Computed values

MN12-SX predicts that LaAuO2 (Pnnm, No. 58) has a calculated min. direct gap of 3.453 eV.